Relaxed structures from a DFT study of an ordered monolayer of the phosphonic acid C11H25O3P (R-PO(OH)2 → RPO3H* + ½ H2, R = undecyl) on bare RuAl(110)

They can include metastable forms, forms that only their symmetry keeps from distorting, and reference structures, such as a clean host or a free molecule. Many lattices were held, and may come from another functional. Learned potentials proposed many of the starting structures, and made any amorphous part.

A slab (8 Al, 11 C, 24 H, 3 O, 1 P and 8 Ru atoms), relaxed in rev-vdW-DF2 with the first 8 atoms held:
55
Lattice="5.9535 0 0 0 4.2098 0 0 0 42" pbc="T T F"
Al 1.488 0 1
Al 4.465 0 1
Ru 0 2.105 1
Ru 2.977 2.105 1
Ru 0 0 3.105
Ru 2.977 0 3.105
Al 1.488 2.105 3.105
Al 4.465 2.105 3.105
Al 1.5 0.004 5.183
Al 4.445 0.003 5.208
Ru 2.997 2.11 5.226
Ru 5.934 2.104 5.222
Ru 0.005 0.014 7.23
Al 1.498 2.11 7.275
Ru 2.952 0.022 7.35
Al 4.48 2.105 7.48
O 4.817 2.41 9.314
O 3.004 4.204 9.567
P 3.854 3.131 10.287
H 2.821 1.217 10.39
H 5.393 0.487 11.044
O 2.892 2.083 10.966
C 4.822 3.915 11.578
H 0.443 2.424 11.658
H 4.122 0.227 12.254
C 5.775 3.006 12.36
H 1.326 0.316 12.641
H 5.194 2.287 12.963
C 0.741 3.826 13.27
H 2.296 2.34 13.436
H 0.126 0.25 13.939
C 1.699 2.981 14.109
H 3.199 0.315 14.341
H 1.116 2.297 14.755
C 2.636 3.818 14.981
H 4.234 2.365 15.116
H 2.036 0.238 15.665
C 3.623 2.985 15.8
H 5.133 0.305 16.053
H 3.06 2.272 16.431
C 4.55 3.819 16.686
H 0.157 2.335 16.861
H 3.939 0.247 17.352
C 5.51 2.98 17.53
H 1.056 0.31 17.775
H 4.926 2.291 18.17
C 0.499 3.804 18.408
H 2.079 2.337 18.486
H 5.857 0.208 19.11
C 1.494 2.951 19.197
H 3.042 0.259 19.479
H 0.937 2.234 19.825
C 2.453 3.754 20.076
H 3.161 3.091 20.6
H 1.907 0.121 20.84

A slab (8 Al, 11 C, 24 H, 3 O, 1 P and 8 Ru atoms), relaxed in rev-vdW-DF2 with the first 8 atoms held:
55
Lattice="-2.9768 4.2098 0 -2.9768 -4.2098 0 0 0 42" pbc="T T F"
Ru -2.977 -2.105 1
Al -4.465 0 1
Al -1.488 0 1
Ru -2.977 2.105 1
Al -1.488 -2.105 3.105
Ru -2.977 0 3.105
Ru 0 0 3.105
Al -1.488 2.105 3.105
Al -4.431 -0.021 5.129
Al -1.526 -0.02 5.171
Ru -2.979 -2.144 5.252
Ru -2.976 2.11 5.273
Ru -3.047 0.026 7.243
Ru -5.898 0.062 7.151
Al -4.442 -2.122 7.535
Al -1.49 -1.995 7.511
O -1.625 2.072 9.472
O -4.218 2.297 9.509
H -2.342 -0.554 9.876
O -3.142 0.052 9.853
P -2.949 1.626 10.077
H -3.071 4.071 11.476
C -2.974 1.92 11.853
H -4.553 -0.68 12.234
H -3.994 1.643 12.17
C -2.67 3.377 12.241
H -2.279 1.219 12.347
H -3.177 -2.55 13.298
H -1.388 -0.597 13.554
C -3.264 3.726 13.607
C -2.929 -3.284 14.092
H -4.814 1.012 14.254
H -2.927 2.99 14.362
H -3.541 -0.764 15.07
H -1.778 1.226 15.213
C -3.662 -2.902 15.377
C -3.326 -1.497 15.873
H -2.238 -1.424 16.063
H -0.448 0.572 16.17
H -3.917 1.034 16.841
H -2.2 3.049 16.943
C -4.088 -1.102 17.137
C -3.731 0.293 17.644
H -2.644 0.34 17.849
H -3.887 -1.844 17.933
H -1.289 -1.374 18.611
H -2.608 -3.524 18.695
C -4.497 0.707 18.901
C -4.101 2.091 19.413
H -3.014 2.103 19.617
H -4.328 -0.039 19.699
H -2.975 -1.725 20.498
C -1.886 -1.703 20.67
H -1.617 -0.684 20.992
H -4.648 1.823 21.508

A slab (8 Al, 11 C, 24 H, 3 O, 1 P and 8 Ru atoms), relaxed in rev-vdW-DF2 with the first 8 atoms held:
55
Lattice="-2.9768 4.2098 0 -2.9768 -4.2098 0 0 0 42" pbc="T T F"
Ru -2.977 -2.105 1
Al -4.465 0 1
Al -1.488 0 1
Ru -2.977 2.105 1
Al -1.488 -2.105 3.105
Ru -2.977 0 3.105
Ru 0 0 3.105
Al -1.488 2.105 3.105
Al -4.464 -0.007 5.129
Al -1.489 0.002 5.133
Ru -2.971 -2.104 5.294
Ru -2.981 2.101 5.262
Ru -2.986 0.034 7.172
Ru -2.969 4.193 7.163
Al -1.498 2.114 7.549
Al -1.479 -2.082 7.604
O -4.271 -2.251 9.416
O -1.713 -1.994 9.568
H -0.488 -0.497 10.041
P -3.004 -2.519 10.238
O -5.85 0.126 10.543
H -3.259 0.27 11.284
C -3.239 -1.83 11.882
H -4.315 -2.002 12.058
C -2.911 -0.355 12.127
H -1.816 -0.227 12.187
H -2.695 -2.472 12.594
H -3.424 2.233 13.063
H -4.67 0.011 13.314
C -3.573 0.099 13.432
C -3.217 1.514 13.881
H -2.129 1.577 14.071
H -3.307 -0.608 14.242
H -0.82 -0.136 14.807
H -2.081 -2.325 14.961
C -3.967 1.943 15.142
C -0.627 -0.863 15.62
H -2.515 3.397 15.816
H -3.763 1.216 15.952
H -4.157 -2.516 16.562
H -2.476 -0.476 16.676
C -1.387 -0.437 16.875
C -1.008 0.957 17.372
H -2.897 -3.222 17.578
H -1.206 -1.174 17.681
H -4.486 -0.695 18.31
H -2.857 1.384 18.418
C -1.769 1.394 18.624
C -4.333 -1.431 19.122
H -3.247 -1.43 19.329
H -1.609 0.654 19.43
H -3.206 3.21 20.195
C -5.094 -0.988 20.37
H -4.814 0.033 20.677
H -1.913 2.549 21.219

A slab (20 Al, 22 C, 48 H, 6 O, 2 P and 20 Ru atoms), relaxed in rev-vdW-DF2 with the first 20 atoms held:
118
Lattice="2.9768 8.4196 0 -5.9535 4.2098 0 0 0 42" pbc="T T F"
Ru -2.977 2.105 1
Ru 0 2.105 1
Al -4.465 4.21 1
Al -1.488 4.21 1
Al 1.488 4.21 1
Ru -2.977 6.315 1
Ru 0 6.315 1
Al -1.488 8.42 1
Al 1.488 8.42 1
Ru -2.977 10.524 1
Ru 0 0 3.105
Al -1.488 2.105 3.105
Ru -2.977 4.21 3.105
Ru 0 4.21 3.105
Al -4.465 6.315 3.105
Al -1.488 6.315 3.105
Al 1.488 6.315 3.105
Ru -2.977 8.42 3.105
Ru 0 8.42 3.105
Al -1.488 10.524 3.105
Ru -2.994 2.124 5.197
Ru 0 2.123 5.207
Al -4.48 4.229 5.235
Al -1.485 4.213 5.246
Ru -2.981 6.301 5.205
Ru 0.027 6.3 5.2
Al -1.499 8.413 5.169
Al 1.498 8.434 5.166
Al -4.458 8.405 5.251
Ru -2.98 10.525 5.273
Al -1.533 2.132 7.25
Al -1.452 6.269 7.225
Ru 0 8.397 7.199
Al -4.477 6.321 7.315
Ru -2.876 8.339 7.326
Ru 2.874 8.479 7.307
Al -1.453 10.566 7.347
Ru -2.997 4.239 7.394
Ru -0.021 4.184 7.442
Al 1.469 6.229 7.392
O 2.045 7.131 9.05
O -1.895 9.832 9.092
O -0.312 4.03 9.598
O -2.913 4.096 9.584
H -1.742 6.6 9.867
P -2.853 10.674 9.991
H -4.169 3.689 10.305
P -1.59 4.448 10.311
H 1.596 4.779 10.456
O -1.582 6.023 10.657
O -2.034 11.734 10.801
H -2.301 1.792 11.026
C -3.751 9.633 11.123
H -0.623 1.814 11.588
H 1.48 6.073 11.649
H -2.047 8.355 11.618
H -4.136 7.02 11.718
C -1.644 2.148 11.844
C -1.687 3.682 11.928
C -2.947 8.77 12.106
H -2.64 4.014 12.374
H 0.372 8.006 12.352
H -0.874 4.07 12.565
C -3.84 7.626 12.596
H 1.179 3.848 13.001
H 2.006 8.108 13.039
H -2.595 9.386 12.954
H -4.435 4.998 13.095
C -2.101 1.527 13.163
C 0.957 8.424 13.197
H -2.274 6.3 13.287
H -0.168 10.262 13.36
C -3.233 6.71 13.654
H -0.004 5.877 13.754
H -1.495 1.941 13.993
C -4.192 5.571 14.012
H -5.153 6.004 14.351
H 1.598 6.028 14.496
C 0.433 7.85 14.512
H -1.87 11.327 14.478
C 0.539 6.331 14.608
H -2.995 7.293 14.566
H -0.624 8.152 14.645
H -2.703 4.189 14.771
C -3.673 4.618 15.087
H -0.43 3.785 15.154
C -4.649 3.485 15.403
H 0.987 8.305 15.357
H -2.647 12.334 15.705
H 1.167 3.956 15.895
C -0.017 5.764 15.914
H -2.358 9.262 15.882
C 0.104 4.246 16.009
H -3.463 5.187 16.013
H -1.079 6.057 16.016
H -0.194 10.539 16.193
H -0.854 1.693 16.523
C -1.171 10.963 16.496
H 0.511 6.23 16.77
C -2.137 9.822 16.813
H -5.195 6.075 17.224
H -3.105 10.242 17.152
C -0.44 3.658 17.311
H -2.818 7.141 17.269
C -0.303 2.136 17.375
H -3.956 3.126 17.419
H -1.505 3.938 17.427
H -0.642 8.434 17.519
C -1.604 8.851 17.868
H 0.09 4.112 18.17
C -2.575 7.713 18.18
H -3.523 8.101 18.589
C -0.803 1.529 18.683
H 2.271 8.85 18.683
H -1.378 9.41 18.795
H -1.864 1.771 18.854
H -2.155 7.007 18.914
H -0.23 1.915 19.542

A slab (20 Al, 22 C, 48 H, 6 O, 2 P and 20 Ru atoms), relaxed in rev-vdW-DF2 with the first 20 atoms held:
118
Lattice="-8.9303 8.4196 0 -2.9768 -4.2098 0 0 0 42" pbc="T T F"
Ru -2.977 -2.105 1
Al -4.465 0 1
Al -1.488 0 1
Ru -8.93 2.105 1
Ru -5.954 2.105 1
Ru -2.977 2.105 1
Al -10.419 4.21 1
Al -7.442 4.21 1
Al -4.465 4.21 1
Ru -8.93 6.315 1
Al -4.465 -2.105 3.105
Al -1.488 -2.105 3.105
Ru -5.954 0 3.105
Ru -2.977 0 3.105
Ru 0 0 3.105
Al -7.442 2.105 3.105
Al -4.465 2.105 3.105
Ru -8.93 4.21 3.105
Ru -5.954 4.21 3.105
Al -7.442 6.315 3.105
Al -7.428 0.021 5.137
Ru -2.955 -2.105 5.236
Al -4.452 -0.001 5.17
Al -1.475 0.018 5.204
Ru -8.918 2.105 5.207
Ru -2.992 2.116 5.237
Al -10.42 4.203 5.221
Al -7.478 4.222 5.17
Ru -8.964 6.319 5.221
Ru -5.937 2.125 5.289
Ru -5.975 -0.085 7.205
Ru -5.943 4.176 7.169
Ru -2.998 -0.014 7.259
Ru -11.881 4.241 7.339
Ru -8.918 4.199 7.338
Al -7.453 6.299 7.251
Al -4.461 -2.132 7.353
Al -7.488 2.072 7.425
Al -1.449 -2.049 7.531
Al -4.458 2.046 7.593
O -7.234 1.523 9.226
O -4.806 2.289 9.452
O -9.047 3.998 9.548
O -11.652 4.232 9.681
O -10.227 6.278 9.751
H -9.069 7.546 9.934
P -6.172 2.159 10.147
H -7.6 3.809 10.214
P -10.208 4.8 10.151
O -6.7 3.575 10.637
H -6.217 -0.802 10.784
H -4.537 -0.251 10.827
C -5.483 -0.257 11.401
H -9.822 2.413 11.381
C -5.972 1.178 11.633
H -4.242 -2.659 11.856
C -10.095 4.517 11.926
H -6.953 1.174 12.141
H -9.117 4.939 12.22
H -5.273 1.736 12.285
C -10.14 3.008 12.258
H -2.912 1.201 12.378
H -10.874 5.089 12.456
H -8.207 6.93 12.475
C -5.276 -0.959 12.743
C -1.995 1.752 12.664
H -6.198 4.756 12.873
H -8.196 2.886 13.178
H -1.173 -0.793 13.275
H -4.454 -0.451 13.284
H -6.176 -0.817 13.374
C -9.241 2.63 13.437
C -6.367 5.357 13.788
C -1.456 1.236 14.003
H -3.391 -2.623 14.123
H -7.403 5.131 14.109
C -1.499 -0.279 14.202
H -5.419 2.836 14.255
H -9.498 3.245 14.319
H -2.546 -0.593 14.367
H -7.335 0.905 14.564
H -2.02 1.711 14.83
H -9.569 5.589 14.846
C -5.398 4.901 14.879
H -8.503 7.899 15.147
C -5.542 3.414 15.193
C -0.634 -0.733 15.38
H -4.594 0.846 15.531
H -6.575 3.21 15.535
H -8.536 1.282 15.802
C -9.717 6.212 15.75
H -3.518 3.1 15.889
H -1.824 -2.398 16.083
C -4.55 2.89 16.229
H -0.873 -0.111 16.266
H -8.848 3.653 16.381
C -4.71 1.393 16.489
H -7.704 5.899 16.481
H -3.798 -1.201 16.769
H -5.745 1.193 16.827
C -8.742 5.76 16.839
H -2.69 1.024 17.18
H -4.674 3.447 17.179
C -8.939 4.306 17.268
C -3.727 0.824 17.512
H -9.972 4.172 17.639
C -3.909 -0.677 17.738
H -8.846 6.418 17.723
H -6.904 3.965 17.978
H -4.946 -0.869 18.068
C -7.942 3.854 18.334
H -1.886 -1.084 18.448
H -3.847 1.358 18.475
H -8.091 2.797 18.608
C -2.93 -1.262 18.754
H -3.066 -2.35 18.869
H -8.044 4.455 19.253
H -3.066 -0.801 19.746

A slab (20 Al, 22 C, 48 H, 6 O, 2 P and 20 Ru atoms), relaxed in rev-vdW-DF2 with the first 20 atoms held:
118
Lattice="-8.9303 8.4196 0 -2.9768 -4.2098 0 0 0 42" pbc="T T F"
Ru -2.977 -2.105 1
Al -4.465 0 1
Al -1.488 0 1
Ru -8.93 2.105 1
Ru -5.954 2.105 1
Ru -2.977 2.105 1
Al -10.419 4.21 1
Al -7.442 4.21 1
Al -4.465 4.21 1
Ru -8.93 6.315 1
Al -4.465 -2.105 3.105
Al -1.488 -2.105 3.105
Ru -5.954 0 3.105
Ru -2.977 0 3.105
Ru 0 0 3.105
Al -7.442 2.105 3.105
Al -4.465 2.105 3.105
Ru -8.93 4.21 3.105
Ru -5.954 4.21 3.105
Al -7.442 6.315 3.105
Ru -2.956 -2.104 5.23
Al -7.43 0.025 5.151
Al -4.452 0.002 5.164
Al -1.476 0.018 5.206
Ru -8.913 2.111 5.209
Ru -2.995 2.117 5.235
Al -10.423 4.203 5.22
Al -7.475 4.228 5.163
Ru -8.963 6.317 5.216
Ru -5.939 2.13 5.3
Ru -5.943 -0.087 7.211
Ru -5.973 4.152 7.178
Al -7.453 6.293 7.241
Al -4.456 -2.153 7.338
Ru -3.006 -0.022 7.258
Ru -11.88 4.227 7.341
Ru -8.915 4.19 7.327
Al -1.456 -2.06 7.51
Al -7.502 2.021 7.462
Al -4.443 2.062 7.609
O -7.226 1.609 9.298
O -4.739 2.216 9.49
O -9.037 4.002 9.538
O -11.639 4.207 9.659
O -10.232 6.273 9.765
H -9.066 7.528 9.923
H -7.508 3.992 10.042
H -5.099 -0.597 10.123
P -6.134 2.309 10.127
P -10.205 4.791 10.143
O -6.536 3.842 10.315
H -4.349 -2.717 10.941
C -5.012 -0.673 11.225
H -7.115 -0.235 11.419
H -9.78 2.39 11.423
H -4.042 -0.208 11.484
H -3.031 1.643 11.503
C -4.995 -2.148 11.635
C -6.089 1.616 11.79
C -6.167 0.089 11.879
C -10.105 4.492 11.916
C -10.215 2.991 12.246
H -9.111 4.87 12.212
H -5.173 2.004 12.27
H -6.946 2.068 12.318
H -8.306 6.923 12.313
H -10.86 5.094 12.446
H -1.324 -0.3 12.723
H -6.409 4.758 12.943
H -6.227 -0.169 12.954
C -4.509 -2.381 13.069
H -3.451 -2.065 13.143
H -8.43 2.901 13.447
C -1.669 0.377 13.532
C -9.495 2.618 13.543
H -2.741 0.139 13.678
H -5.057 -1.73 13.78
C -6.622 5.337 13.863
H -7.665 5.097 14.146
H -5.809 2.811 14.347
H -9.89 3.217 14.384
H -9.727 6.362 14.442
H -2.801 -3.913 14.656
H -7.61 0.85 14.66
C -0.895 0.069 14.815
C -5.678 4.869 14.972
C -1.042 -1.379 15.284
C -5.85 3.384 15.292
H -2.102 -1.579 15.532
H -4.931 0.774 15.541
H -1.228 0.752 15.621
H -6.863 3.214 15.706
H -3.795 2.988 15.841
H -5.837 5.472 15.888
H -9.054 4.559 16.082
H -8.03 6.855 16.228
C -4.808 2.812 16.252
C -5.005 1.318 16.506
C -9.093 6.679 16.482
H -4.175 -1.325 16.794
H -6.036 1.147 16.871
C -9.268 5.229 16.937
H -2.983 0.852 17.139
H -4.847 3.36 17.214
H -10.327 5.057 17.2
H -9.315 7.362 17.325
C -4.018 0.709 17.503
C -4.269 -0.779 17.753
H -7.308 4.988 17.867
H -5.315 -0.919 18.079
C -8.374 4.851 18.117
H -8.517 3.799 18.412
H -2.274 -1.271 18.492
H -4.084 1.256 18.464
C -3.329 -1.388 18.791
H -3.521 -2.465 18.931
H -8.592 5.478 18.997
H -3.451 -0.897 19.77

A slab (20 Al, 22 C, 48 H, 6 O, 2 P and 20 Ru atoms), relaxed in rev-vdW-DF2 with the first 20 atoms held:
118
Lattice="2.9768 8.4196 0 -5.9535 4.2098 0 0 0 42" pbc="T T F"
Ru -2.977 2.105 1
Ru 0 2.105 1
Al -4.465 4.21 1
Al -1.488 4.21 1
Al 1.488 4.21 1
Ru -2.977 6.315 1
Ru 0 6.315 1
Al -1.488 8.42 1
Al 1.488 8.42 1
Ru -2.977 10.524 1
Ru 0 0 3.105
Al -1.488 2.105 3.105
Ru -2.977 4.21 3.105
Ru 0 4.21 3.105
Al -4.465 6.315 3.105
Al -1.488 6.315 3.105
Al 1.488 6.315 3.105
Ru -2.977 8.42 3.105
Ru 0 8.42 3.105
Al -1.488 10.524 3.105
Al -4.478 4.209 5.145
Ru -2.956 2.105 5.221
Al -1.471 4.21 5.167
Ru -0.016 6.333 5.214
Al -4.464 8.421 5.205
Al -1.484 8.426 5.215
Al 1.486 8.417 5.185
Ru -2.981 10.517 5.197
Ru -0.01 2.097 5.26
Ru -2.975 6.307 5.28
Ru -3.002 4.21 7.203
Ru -2.933 12.547 7.236
Ru -0.043 4.293 7.277
Al 1.5 6.284 7.32
Ru 0.082 8.409 7.33
Ru -2.964 8.467 7.317
Al -1.461 10.48 7.282
Al -4.545 6.336 7.41
Al -1.489 6.349 7.443
Al -1.472 2.137 7.451
O -2.195 7.165 9.077
O -1.573 2.319 9.337
O -4.399 5.981 9.389
O 0.203 8.459 9.494
H -4.29 8.785 9.675
H -5.625 5.111 10.13
P -3.351 6.896 10.065
P 1.119 9.465 10.175
O -0.439 0.397 10.539
O -4.008 8.276 10.499
H -1.626 9.365 11.115
H -1.327 11.099 11.086
H -1.961 5.401 11.178
C -2.663 6.169 11.556
C -1.138 10.182 11.674
C 0.369 9.901 11.756
H -4.249 4.767 12.027
H -2.05 6.957 12.033
H -2.051 2.339 12.174
H 0.764 2.893 12.386
H 0.558 9.041 12.425
C -3.671 5.557 12.538
H 2.429 7.21 12.482
H -3.752 9.673 12.48
C -3.286 10.499 13.045
C -1.768 10.302 13.066
C -4.634 6.561 13.174
H -3.095 5.05 13.335
H -0.256 0.926 13.536
H -1.53 9.385 13.643
H -1.293 11.135 13.621
H -4.057 7.33 13.726
H 0.086 5.652 13.889
H 0.254 7.412 13.874
H -1.139 3.269 14
C 0.321 1.675 14.111
C 2.056 6.357 14.445
C 0.533 6.502 14.442
C -0.64 2.657 14.779
H -5.088 5.315 14.889
H 2.501 7.201 15.008
H -3.625 9.651 15.008
H 0.708 9.673 15.003
H -2.062 5.925 15.297
H -1.845 7.681 15.268
H -0.068 3.371 15.401
H -3.119 3.597 15.519
C -1.702 1.967 15.633
C -0.074 6.582 15.843
C -1.591 6.767 15.842
C -2.679 2.938 16.295
H -1.205 1.358 16.413
H 0.181 5.663 16.409
H 0.394 7.419 16.395
H -1.38 9.997 16.351
H -3.952 7.97 16.621
H -4.175 6.218 16.657
H -5.204 3.887 16.94
H -2.127 3.606 16.984
C -0.831 10.657 17.051
C -2.204 6.867 17.24
C -3.72 7.061 17.208
H -3.513 10.289 17.69
C -1.816 11.622 17.71
H -1.962 5.952 17.815
H -1.735 7.707 17.788
H -0.399 9.993 17.824
H 1.577 8.376 18.347
H -4.253 3.846 18.431
C -2.972 10.919 18.421
H 0.5 3.085 18.521
C -4.36 7.168 18.591
C 2.006 7.678 19.086
H -4.168 6.262 19.188
H -3.957 8.028 19.15
H -2.562 10.225 19.179
H 1.169 7.148 19.568
H 2.51 8.284 19.857

A slab (20 Al, 22 C, 48 H, 6 O, 2 P and 20 Ru atoms), relaxed in rev-vdW-DF2 with the first 20 atoms held:
118
Lattice="2.9768 8.4196 0 -5.9535 4.2098 0 0 0 42" pbc="T T F"
Ru -2.977 2.105 1
Ru 0 2.105 1
Al -4.465 4.21 1
Al -1.488 4.21 1
Al 1.488 4.21 1
Ru -2.977 6.315 1
Ru 0 6.315 1
Al -1.488 8.42 1
Al 1.488 8.42 1
Ru -2.977 10.524 1
Ru 0 0 3.105
Al -1.488 2.105 3.105
Ru -2.977 4.21 3.105
Ru 0 4.21 3.105
Al -4.465 6.315 3.105
Al -1.488 6.315 3.105
Al 1.488 6.315 3.105
Ru -2.977 8.42 3.105
Ru 0 8.42 3.105
Al -1.488 10.524 3.105
Al 1.466 8.406 5.134
Ru -2.975 2.106 5.236
Ru -0.023 2.088 5.229
Al -4.427 4.219 5.185
Al -1.521 4.214 5.223
Ru -2.976 6.32 5.198
Ru 0.018 6.291 5.217
Al -4.453 8.415 5.217
Al -1.491 8.418 5.177
Ru -2.971 10.541 5.291
Ru 0.056 8.415 7.218
Ru 2.934 8.446 7.194
Ru -0.043 4.238 7.275
Al -1.476 6.311 7.285
Al -4.451 6.374 7.289
Ru -2.898 8.374 7.305
Al -1.517 2.135 7.412
Ru -3.044 4.286 7.403
Al -1.435 10.539 7.413
Al 1.453 6.253 7.475
O -0.759 2.81 9.095
O -1.954 9.871 9.161
O 1.601 6.511 9.39
O -2.956 3.997 9.687
H -0.18 5.361 9.843
P -2.989 10.559 10.093
P -1.543 3.639 10.159
H -4.445 3.748 10.23
O -2.422 11.966 10.543
O -0.68 4.916 10.58
H -4.134 7.857 10.606
H 0.848 9.241 10.712
H -2.44 7.652 11.076
C -3.403 8.085 11.405
C -3.253 9.601 11.589
C 0.632 9.807 11.637
H -0.443 10.051 11.614
C -1.532 2.685 11.679
H -0.466 2.46 11.861
H -4.505 5.556 11.909
H 1.782 5.811 12.036
H -0.014 7.136 12.138
H -2.428 9.821 12.288
H -1.871 3.339 12.5
H -2.854 5.554 12.537
C -3.876 5.931 12.738
C -3.851 7.457 12.728
H 1.997 8.588 12.771
C 0.953 8.945 12.86
H 1.098 3.639 12.982
C 0.02 7.753 13.058
H -1.013 8.118 13.215
H -1.962 11.846 13.319
H -3.183 7.808 13.541
H -0.557 5.088 13.597
H 0.921 9.576 13.771
H -3.319 3.498 14.026
C -4.386 5.376 14.071
H 1.466 6.526 14.105
H 0.533 1.524 14.241
C -4.359 3.851 14.161
C 0.432 6.893 14.254
C -0.49 5.704 14.515
H -1.515 6.071 14.712
H -2.439 9.758 14.753
H -3.783 5.799 14.899
H -1.092 3.062 15.046
H 0.471 7.529 15.16
H -0.798 9.879 15.398
H 0.988 4.448 15.474
C -1.917 11.725 15.486
C -1.842 10.201 15.575
H -2.964 12.054 15.625
C -0.029 4.833 15.684
C -0.964 3.659 15.972
H -2.78 7.656 16.14
H -1.97 4.049 16.225
H -4.32 3.75 16.322
H 1.434 9.407 16.42
H 0.061 5.46 16.594
H 0.526 2.35 16.839
H -1.142 7.822 16.78
C -2.325 9.623 16.907
C -2.196 8.1 16.969
C -0.479 2.74 17.093
H -3.379 9.914 17.077
C -1.423 1.567 17.355
H -2.427 1.96 17.6
H -1.747 10.074 17.737
H -0.355 3.328 18.023
H 0.048 0.224 18.247
H -2.551 6.399 18.299
C -2.651 7.497 18.297
H -3.707 7.737 18.502
C 2.029 9.062 18.474
H 1.338 8.216 18.623
H -2.051 7.89 19.135
H -0.87 1.185 19.431
